First-principles data

We ran rev-vdW-DF2 on Co-for-S substitution in a freestanding 2H-phase MoS2 monolayer (remark: such values missed their lab check) and found that its (+/0) charge transition level above the VBM is 0.14 eV, its donor ionization energy (+/0) is 1.59 eV, its defect level ε(+1/0) with respect to the vacuum level is -6.02 eV, its acceptor ionization energy (0/−) is 1.72 eV, its (0/−) charge transition level below the CBM is 0.01 eV and its defect level ε(0/-1) with respect to the vacuum level is -4.44 eV. We ran a collision-limit estimate on r2SCAN-D4//PBE0-D3(BJ) on the gas-phase reaction ZnMe(OiPr) → Zn(OiPr) + Me (remark: not checked against measurements) and found that its log10 of an upper bound on the high-pressure rate constant in s⁻¹ at 200 °C is -14.6, its log10 of an upper bound on the high-pressure rate constant in s⁻¹ at 300 °C is -8.9 and its log10 of an upper bound on the high-pressure rate constant in s⁻¹ at 400 °C is -4.9. When perovskite LaScO3 ((110) film at 0% biaxial strain, space group P-1, pseudocubic axes a ≤ b) is calculated with LDA (remark: not checked against measurements), the a-axis length is 3.984 Å, the unit-cell edge length b is 3.999 Å, the c-axis length is 3.993 Å, the volume per formula unit is 63.60 Å^3, the avg. ∠M–X–M (X = anion linking MX₆ octahedra) is 148.5 degrees and the maximum lattice angle deviation from 90° is 0.5 degrees. When the initial uptake of Hf(NO3)4 with no inhibitor on bare Cu(111) versus β-Si3N4(0001) with 6.0 OH and 6.0 NH per nm² (at 10 Pa precursor) is calculated with transition-state theory on optB88-vdW//r2SCAN+rVV10 (no better than guessing on published processes) (remark: r2SCAN+rVV10 missed its lab check on sticking probabilities; first steps on ideal surfaces, not a film's selectivity; the slab has a lower form; this approach missed its lab check on selectivity; uptake on Cu(111) may be too high; uptake on hydroxylated Si3N4 may be too high), the decimal log of the ratio of uptake rates on Cu(111) and on OH-terminated Si3N4 at 150 °C is 0.0, the decimal log of the ratio of uptake rates on Cu(111) and on OH-terminated Si3N4 at 250 °C is 0.3 and the decimal log of the ratio of uptake rates on Cu(111) and on OH-terminated Si3N4 at 350 °C is 1.1. When the first transition state in the aqueous oxidation of the Ge-Ge bond of Ge(GeH3)(OH)2-GeH3 (a cluster model of germanium) by HOCl (3 further explicit waters, etchant at 1 mol/L, multistep oxidation; at this point: Ge-O forms and 3 H transfers) is calculated with B3LYP-D4/C-PCM, the length of the Ge–Ge bond to the leaving group is 2.449 Å, the imaginary frequency magnitude is 576 cm-1, the interatomic distance r(Ge-O) for the developing bond is 2.241 Å and the angle between the forming bond and the leaving-group bond is 83 degrees. When F on O's site in amorphous InGaZnO4 (at an O site originally bonded to Ga at 1.83 Å, Ga at 1.85 Å, Zn at 1.96 Å) is calculated with DD-PBE0 (remark: a learned potential made the glass; not checked against measurements; one site in one model), the ΔE for filling V_O with ½F2 (q = 0 → +1, EF = E_CBM, negative if favorable) is -3.79 eV and the ΔE for filling V_O with ½F2 (q = +2 → +1, EF = E_CBM, negative if favorable) is -4.62 eV. When the addition reaction MoO2Cl2 + SiH2Cl2 → MoO(SiH2ClO)Cl3 in the gas phase is calculated with transition-state theory with Eckart tunneling on PW6B95-D3(BJ)//ωB97X-D3(BJ) (remark: not checked against measurements; may be far slower at low pressure), the log₁₀[k∞(100 °C)/(cm³ molec⁻¹ s⁻¹)] is -24.8, the log₁₀[k∞(200 °C)/(cm³ molec⁻¹ s⁻¹)] is -22.8, the log₁₀[k∞(300 °C)/(cm³ molec⁻¹ s⁻¹)] is -21.4 and the log₁₀[k∞(400 °C)/(cm³ molec⁻¹ s⁻¹)] is -20.5. We ran HSE06 on a vacancy of S beside a vacancy of S across the layer in free-standing monolayer 1T-SnS2 (remark: such values missed their lab check) and found that its acceptor ionization energy (0/−) is 2.73 eV, its (0/−) charge transition level below the CBM is -0.21 eV, its defect level ε(0/-1) with respect to the vacuum level is -4.71 eV, its (−/2−) charge transition level above the VBM is 2.97 eV, its (−/2−) charge transition level below the CBM is -0.45 eV and its defect level ε(-1/-2) with respect to the vacuum level is -4.47 eV. We ran r2SCAN+rVV10//rev-vdW-DF2 on the surface reaction CH3CH(CH3)NCCHNC(C)CH3_ads → CH3CH(CH3)NCCHN_ads + CH3CC_ads at the Al/Co-terminated (110) surface of CoAl (remark: not checked against measurements; the energy of spin polarization is rev-vdW-DF2's; the slab's lower magnetic state isn't used) and found that its reaction energy with each species adsorbed separately is -0.24 eV. We ran transition-state theory on optB88-vdW//r2SCAN+rVV10 on the reaction [C2H3O2]* + WCl5 → Cl* + [C2H3O2]WCl4* at a full inhibitor layer of acetic acid (bound by AcOH → C2H3O2* + ½ H2; 7.4 per nm²), less one molecule per cell, on clean tungsten (110) surface (lateral cell area 1.48 nm², under 10 Pa of gas) (remark: not checked against measurements; a structure isn't fully relaxed; an upper limit; each molecule is taken to wait as the bound ion; from a constrained structure, not a true saddle; the true top may be higher; with estimated vibrations) and found that its log10 of the reaction probability at 400 °C is -11.6. When a Pca2_1 HfO2 (010) slab in vacuum (2 cation layers) (uncapped clean surfaces, c-axis polar) is calculated with r2SCAN+rVV10 (remark: not checked against measurements), the average bond length d_avg in cation layer 1 from the surface (mean of both sides of the slab) is 2.063 Å. We ran ωB97X-D3(BJ) on gaseous BHEt2⁺ (doublet, cation of: diethylborane) and found that its lowest Hirshfeld spin population on one ethyl ligand is 0.32 and its highest Hirshfeld spin population on one ethyl ligand is 0.48. We ran RPBE//r2SCAN+rVV10 on the etch step (*O)Si(OH)3 + H2O(g) → *OH + Si(OH)4(g) (H2O breaking the last Si-O back bond; once the site has reacted with 1 H2O) on α-quartz SiO2(0001) surface with 9.7 geminal OH groups per nm² (supercell cross-section 1.44 nm²) (remark: r2SCAN+rVV10 missed its lab check on barriers; a higher saddle may lie on the way) and found that its activation energy from the adsorbed state is 1.56 eV, its ΔE‡ measured from the separated reactants is 1.27 eV and its reverse activation energy relative to the adsorbed products is 1.53 eV. When a B atom (bonded to 3 Cl, and to O of the surface) of intact adsorbed BCl3 on amorphous Al2O3 surface at a coverage of 7.2 F atoms per nm² (adsorbate coverage of 0.90 per nm²) is calculated with r2SCAN ΔSCF on r2SCAN+rVV10 geometries (remark: its lab check passed, but had no case like this; one small patch, and a learned potential made the glass; the surface is metastable, as it has a lower form; partly dissociated, with a bond stretched by over 18%; at best metastable, as a reacted form is lower; a bond of the surface opens), the B 1s XPS peak position on a binding-energy scale zeroed at the adsorbate-free surface's vacuum level and calibrated with one measured line is 199.44 eV. We ran DD-PBE0 on an O vacancy holding two H in amorphous In-Ga-Zn oxide (In:Ga:Zn = 3:2:1) (Fermi level at the conduction band minimum, against ½O2 and ½H2) (remark: a learned potential made the glass; not checked against measurements) and found that its formation energy spread (1σ) over sites at charge +2 is 0.41 eV and its formation energy spread (1σ) over sites at charge 0 is 0.37 eV. We ran ωB97M-V/SMD//B3LYP-D4 with no outer waters on [Ru(NO2)(H2O)5]²⁺(aq) (octahedral, doublet, ligand bound by 1 N; ligand, in any protonation state: nitrite) and found that its Ru–ligand Wiberg bond order (N donor) is 0.56, its minimum Ru–water Wiberg bond order is 0.23 and its maximum Ru–OH₂ Wiberg bond index is 0.41.